Computed values

electron-impact production of F⁺ from gaseous IF with neutral I and 2 free electrons in the final state was studied in B2GP-PLYP-D3(BJ)//ωB97X-D3(BJ) (remark: not checked against measurements), where its thermochemical threshold energy at 0 K equals 19.96 eV.
Within LAK on r2SCAN geometries, a Ga atom (neighbours O at 1.84, 1.86, 1.87 and 1.88 Å; nearest metal Zn at 2.97 Å; 4.47 Å from the defect) at an O vacancy (charge +1; the missing O was bonded to 1 Ga and 2 Zn; nearest metals Ga at 1.6 Å, Zn at 2.0 Å, Zn at 2.4 Å, Ga at 2.7 Å and Ga at 2.7 Å) in non-crystalline InGaZnO4 formed by cooling at 270 kelvin per picosecond (remark: not checked against measurements; a learned potential made the glass; the isotropic part lacks core polarization; this form is never the stable one in HSE06) is found to have an isotropic ⁶⁹Ga hyperfine coupling of 78.4 MHz, a principal ⁶⁹Ga hyperfine value (smallest in size) of 74.9 MHz, a principal ⁶⁹Ga hyperfine value (middle in size) of 75.6 MHz and a principal ⁶⁹Ga hyperfine value (largest in size) of 84.8 MHz.
the gas-phase reaction Cu(dmap) + H2O → Cu(OH) + Hdmap (dmap: 1-dimethylamino-2-propoxo) was studied in ωB97M(2)//PBE0-D3(BJ) (remark: not checked against measurements), where its reaction enthalpy at 298 K equals 59.5 kJ/mol.
Within rev-vdW-DF2, the reaction CH3C(CH3)O* → CH3CCH3* + O* on W(110) (remark: not checked against measurements) is found to have a reaction energy (each species adsorbed separately) of -1.27 eV.
Within HSE, N on O's site next to interstitial F in α-quartz SiO2 in P3221 (charge -1, spin 1/2, about C1 symmetry, nucleus: F with 1 Si at 1.72 Å, part of the defect, 2.22 Å from the atom with the most spin) (remark: in a test radical the isotropic part was over 25% off the all-electron value) is found to have an isotropic ¹⁹F hyperfine coupling a of 210 MHz and an axial ¹⁹F hyperfine coupling b (A∥ = a + 2b) of 161 MHz.
wurtzite GaN co-doped with Ca (8.33% of cation sites) and Si (8.33% of cation sites) (stress-free, one quasi-random Ga40Ca4Si4N48 cell, uniform polarization reversal through the layered hexagonal structure) was studied in r2SCAN+rVV10, where its volume per cation site (at the transition state) equals 22.36 Å³, its c/a ratio (at the transition state) equals 1.361 and its theoretical band gap (at the transition state) equals 1.9 eV.
A C atom (bonded to 3 H and Si; C-Si 1.85 Å) of intact adsorbed trimethyl(pyrrolidino)silane on non-crystalline Al2O3 carrying 7.2 OH per nm² of surface (coverage 0.90 per nm²) was studied in HSE06 ΔSCF on r2SCAN+rVV10 geometries (remark: not checked against measurements; one small patch, and a learned potential made the glass; the surface is metastable, as it has a lower form; a bond of the surface opens), where its core-level C 1s binding-energy shift (relative to C bonded to 3 H and Si in gaseous SiMe3(NC4H8)) equals -0.17 eV.
the antipolar Pbca phase of Hf0.5Zr0.5O2 with Al substituted on 6.25% of the cation sites and 1.56% of the O sites vacant for charge compensation (clamped to the polar phase's (001) plane at +2% biaxial strain, in its own lowest orientation, one quasi-random Hf15Zr15Al2O63 cell) was studied in r2SCAN+rVV10, where its effective coordination number of Al equals 4.8, its mean bond length of Al equals 1.917 Å, its effective coordination number of Hf equals 6.8, its mean bond length of Hf equals 2.145 Å, its effective coordination number of Zr equals 6.6 and its mean bond length of Zr equals 2.153 Å.
Within HSE, a hole-induced peroxide defect (self-trapped holes, net charge +2) in amorphous In-Ga-Zn oxide of atomic ratio In:Ga:Zn = 2:1:1 (Fermi level at the conduction band minimum, against the perfect film) (remark: a learned potential made the glass; not checked against measurements, and a related check on crystals missed) is found to have a standard deviation over sites at the top of the valence band of the formation energy (charge +2) of 0.32 eV.
Within PBEsol ΔSCF on r2SCAN+rVV10 geometries, a surface Al atom (bonded to 6 Ru and 4 Al, and to Ga of the adsorbate; 0.1 Å below the adsorbate-free surface's top heavy atom) beside intact adsorbed GaEt3 on bare RuAl(110) (coverage 1.00 per nm²) (remark: its lab check passed, but had no case like this; partly dissociated, with a bond stretched by over 18%; its calibration, in a metal, may not carry over; at best metastable, as a reacted form is lower) is found to have a core-level Al 2p3/2 binding energy (from the Fermi level, calibrated to one measured line) of 71.88 eV.
Within r2SCAN-D4//ωB97X-D3(BJ), the gas-phase oxidative addition RhCp(CO) + H2O → RhHCp(OH)(CO) (remark: the same calculation in ωB97M-V missed its lab check on activation energies) is found to have an activation enthalpy at 298 K (from separated reactants, singlet path) of -17.1 kJ/mol.
scandium monogermanide (ScGe) in Cmcm was studied in PBEsol + Boltzmann transport (remark: the same calculation in r2SCAN missed its lab check), where its phonon-limited resistivity at 295 K (along a) equals 55.2 μΩ cm, its phonon-limited resistivity at 295 K (along b) equals 29.5 μΩ cm, its phonon-limited resistivity at 295 K (along c) equals 9.92 μΩ cm and its phonon-limited resistivity at 295 K (averaged over directions) equals 19.6 μΩ cm.
Within ωB97M-V without VV10//ωB97X-D3(BJ), gaseous W(NtBu)(NMe2)2 (name: (tert-butylimido)bis(dimethylamido)tungsten) is found to have a dipole moment of 1.37 D.
Within RPBE//rev-vdW-DF2, HCl adsorbed on Co/Si-terminated CoSi(100) (remark: the same calculation in rev-vdW-DF2 missed its lab check) is found to have an adsorption energy (negative if bound) of -0.04 eV.
Within TASK on r2SCAN+rVV10 geometries, 2H-MoS2 (P63/mmc) doped on the S site to As/(As + S) = 6.25% (2.3×10²¹ cm⁻³) (bulk layered crystal, periodic array of neutral dopants, at the undoped r2SCAN+rVV10 lattice, no spin-orbit coupling) (remark: the same calculation in HSE06 missed its lab check; the band edge that is followed isn't the host's outermost in this method) is found to have a theoretical change in the band gap (undoped host with as many holes in jellium) of 0.017 eV.
Within r2SCAN+rVV10, the reaction PCl3(g) → PCl2* + Cl* (dissociative adsorption) at the two atoms of one dimer (bare Si and bare Si) on Si(001) 2x1 (rest of the surface covered with Cl) (2.36 nm² cell) is found to have a zero-point correction to the activation barrier (from the adsorbed state) of -0.04 eV, a zero-point correction to the transition-state energy (relative to the separated reactants) of 0.01 eV, a zero-point correction to the adsorption energy before reaction of 0.05 eV and a zero-point correction to the reaction energy (from the separated reactants to the product) of 0.05 eV.
A Zn atom (neighbours O at 1.93, 1.99, 2.14 and 2.36 Å; H at 1.77 Å; nearest metal Zn at 2.88 Å; 1.77 Å from the defect) at an O vacancy holding one H (charge +1; as H on metal; the missing O was bonded to 2 In and 1 Zn; nearest metals Zn at 1.8 Å, In at 2.0 Å, In at 2.3 Å, In at 3.3 Å and Zn at 3.5 Å) in a-In–Ga–Zn–O with cation ratio In:Ga:Zn = 2:1:3 was studied in LAK on r2SCAN geometries (remark: such values missed their lab check; a learned potential made the glass), where its quadrupole coupling C_Q of ⁶⁷Zn equals -19.6 MHz and its field-gradient asymmetry η equals 0.60.
an extra Al atom in amorphous Si4O5N2 (charge 0, mean over cells' lowest sites) was studied in PBEsol on r2SCAN geometries (remark: not checked against measurements; a learned potential made the glass; charge or spin leaves the guest in some cells), where its solution energy (against bulk Al) equals 0.44 eV and its solution energy (against a free Al atom) equals -3.37 eV.
Within HSE, near-interfacial V_O defect containing 2 added H atoms, a-Al2O3 on a-InGa3Zn2O8 (1.1 Å into the amorphous InGa3Zn2O8 from interface 1) (remark: one site in one model; a lower structure may be missing; the passivant doesn't stay bonded at the defect; includes a wider rearrangement of the stack; not checked against measurements) is found to have a passivation reaction energy (negative if exothermic) exchanging atoms with H2 molecules (Fermi level at mid-gap of amorphous InGa3Zn2O8) of -2.51 eV.
Within ωB97X-D3(BJ), gaseous W(NtBu) (name: (tert-butylimido)tungsten) is found to have a Hirshfeld charge on the W atom of 0.10 e, a Hirshfeld charge on the tert-butylimido ligand of -0.11 e, a Hirshfeld spin population on the W atom of 2.10 and a Hirshfeld spin population on the tert-butylimido ligand of -0.10.
A defect pair of an aluminum-site vacancy and oxygen replacing nitrogen in aluminum nitride (AlN) (charge 0, spin 1, about Cs symmetry, nucleus: N with 3 Al at 1.87 to 1.88 Å, with the most spin, mean of 2 alike) was studied in HSE, where its principal ¹⁴N hyperfine value (smallest in size) equals -2.46 MHz, its principal ¹⁴N hyperfine value (middle in size) equals -2.73 MHz, its principal ¹⁴N hyperfine value (largest in size) equals 49.6 MHz and its core-polarization part of the isotropic ¹⁴N hyperfine coupling equals -17.3 MHz.
O3* dissociation to O2* + O* on Cl/Rh(111) with 4.0 Cl atoms/nm² (1.01 nm² cell) was studied in r2SCAN+rVV10//rev-vdW-DF2 (remark: not checked against measurements; an adsorbed state may be short-lived; it may split as it lands; the slab's lower magnetic state isn't used), where its reaction energy (each species adsorbed separately) equals -2.39 eV.
the Σ9 (552)/(-1-12)[1-10] asymmetric tilt grain boundary in bcc Fe was studied in r²SCAN (remark: r2SCAN probably overstates its magnetism), where its radius of the largest interstitial hole, to the nearest nucleus equals 1.84 Å.
an isolated pair of neutral Si and Xe atoms (lowest electronic state found, positive if the Xe end is positive) was studied in scalar-relativistic r2SCAN, where its dipole moment (0.6 Å apart) equals 1.12 D, its dipole moment (0.7 Å apart) equals 3.51 D, its dipole moment (0.8 Å apart) equals 4.47 D, its dipole moment (0.9 Å apart) equals 4.19 D, its dipole moment (1 Å apart) equals 4.11 D and its dipole moment (1.1 Å apart) equals 3.78 D.